DFT (PBEsol) predicts that ordered Mg₀.₃₇₅Cd₀.₂₅Zn₀.₃₇₅O (Cm, monoclinic) (at a pressure of 6 GPa) has a mean electron mass of 0.21 m_e.

DFT (PBEsol) gives FeCu₃C₆N₆ (P-31m, trigonal) (-0.5% (11-20) biaxial strain) a volume of 16.2 Å³/atom.

PET-OMAD-S (machine-learned potential) predicts that ZrPd₆Ga (Amm2, orthorhombic) (+1% (001) biaxial strain) has a volume of 15.2 Å³/atom.

GFN1-xTB (tight binding) gives Pd2Cu13 (P-1) a volume of 13.9 Å³/atom.

DFT (PBEsol) predicts that HgMg₂Te₃ (Imm2, orthorhombic) has a density of 5.178 g/cm³, a mean distance to the nearest neighbour of 2.793 Å, a lattice constant a of 4.592 Å, a lattice constant b of 13.71 Å, a lattice constant c of 6.440 Å and a mean distance from the Mg site to its 4 nearest neighbours of 2.787 Å.

r2SCAN meta-GGA predicts that CuNb₂Sb₃ (P-4m2, tetragonal) has a density of 8.575 g/cm³, a mean distance to the nearest neighbour of 2.791 Å, a lattice constant a of 3.765 Å, a lattice constant c of 8.398 Å and a mean distance from the Nb site to its 9 nearest neighbours of 2.883 Å.

DFT (PBEsol) gives Pd₄Ag₃Al (I4/mmm, tetragonal) (in the unit cell of Pd₄Zn₃Al) a density of states within about 0.2 eV of the Fermi level of 0.235 states/eV per atom.

DFT (PBEsol) gives RbAuTeSe₂ (C2/c, monoclinic) (remark: doubtful) a static permittivity of 15.7.

DFT-LDA gives ordered TiAuAl₀.₅In₀.₅ (P-4m2, tetragonal) a lowest optical phonon at the zone centre (negative if imaginary) of 92.26 cm⁻¹.

MS2 gives Mg₃CrO₆ (R3, rhombohedral) an energy of formation of -2.29 eV/atom.

SevenNet-l3i5 (machine-learned potential) predicts that CrAu4Mg3 (I4/mmm) (remark: not the ground state; doubtful: it relaxed to a cell whose proportions differ from the given one's by over 8%; without LO-TO splitting) has a top optical phonon of 244 cm-1.

DFT (PBEsol) gives CeRu₂As₂ (I4/mmm, tetragonal) a volume of 17.5 Å³/atom.

TM gives BaSnBi₂ (Cmcm, orthorhombic) (+3% (100) biaxial strain) a density of states within about 0.2 eV of the Fermi level of 0.508 states/eV per atom.

vdW-DF-cx gives ordered Cs₀.₅Rb₀.₅Te₀.₅Se₀.₅ (P3m1, trigonal) a volume of 43.9 Å³/atom.

r2SCAN+SOC predicts that Cd4Sb2S (I4/mmm) has a volume of 27.8 Å³/atom.

rev-vdW-DF2 gives V₃Te₂Se₄ (Cm, monoclinic) a density of states within about 0.2 eV of the Fermi level of 0.545 states/eV per atom.

r2SCAN meta-GGA predicts that Na₄Y₂ScInS₈ (C2/m, monoclinic) (under biaxial strain of +3% in the (100) plane, other dimensions fixed) has a median energy of the optical transitions of 6.042 eV, an energy relative to the unstrained cell of 13.64 meV/atom and a mean in-plane stress, positive in tension of 3.200 GPa.

r2SCAN-L gives C₅H₅ClIN (P2₁/m, monoclinic) (-0.75% strain applied along the [001] axis) a theoretical band gap of 2.10 eV.

DFT (PBEsol) predicts that Y6Ir4AgAu (I4/mmm) has an energy of formation of -0.72 eV/atom.

PET-OMAD-S (machine-learned potential) predicts that Sn4PbTe5 (I4/m) has a lowest optical phonon at the zone centre (negative if imaginary) of 26.60 cm⁻¹.

r2SCAN meta-GGA gives chalcopyrite CuBSe₂ (under biaxial strain of -4.5% in the (001) plane, other dimensions fixed) a theoretical smallest direct gap of 1.837 eV.

DFT (PBEsol) predicts that y-Y₂Si₂O₇ (+1% (001) biaxial strain) has a hole mass (harmonic mean over directions) of 4.319 m_e, an energy relative to the unstrained cell of 1.554 meV/atom and a mean in-plane stress, positive in tension of 2.175 GPa.

vdW-DF-C09 predicts that Zr₃IrCoNiAl₃ (P-62c, hexagonal) (remark: doubtful: it includes the strain energy of another functional's geometry) has an energy relative to the P-6 order of 6.353 meV/atom.

r2SCAN+D3(BJ) predicts that LiBiO2 (P4/nmm) has a reflectance at 589 nm of 20.53 %, a refractive index at 589 nm of 2.448, an extinction coefficient at 589 nm of 0.658, a refractive index at 193 nm of 1.970 and an extinction coefficient at 193 nm of 1.517.

TASK predicts that Ni₂Ti₃O₈ (C2/m, monoclinic) has a net moment of 0.31 μB/atom.

HSE06+D3 gives 3R-WS₂ (R3m, rhombohedral) (under uniaxial strain of +1.5% in the [1-100] direction, other dimensions fixed) a theoretical band gap of 1.64 eV. In experiments on unstrained WS2 (3R, R3m), the optical gap is 2.07 eV.

DFT-LDA gives Cd₂HgS₂Te (Cm, monoclinic) (at a pressure of 1 GPa) a theoretical smallest direct gap of 0.159 eV.

DFT (PBEsol) predicts that Co₂NbGe₂ (I4/mmm, tetragonal) has a bulk modulus of 198 GPa.

HSEsol gives Heusler Co₂FeIn an elastic constant C44 of 95.69 GPa, a largest spin moment on one atom of 3.318 μB, a Poisson's ratio (Hill average) of 0.151, a longitudinal speed of sound in a polycrystal of 4.269 km/s, a transverse speed of sound in a polycrystal of 2.738 km/s and an elastic Debye temperature of 375.3 K.

PBEsol+DMFT predicts that Ca₃TiN₃ (Cmcm, orthorhombic) has a largest lasting moment of a d shell in the paramagnet of 0.235 μB, a largest instantaneous moment of a d shell of 1.461 μB and a mass enhancement of the quasiparticles of 1.360.

MS2 predicts that TiNb2Ru4Al (R-3m) (remark: doubtful: it includes the strain energy of another functional's geometry) has an energy of formation of -0.58 eV/atom.

optB88-vdW gives Pb2H6Zn (P21/c) a theoretical band gap of 1.61 eV.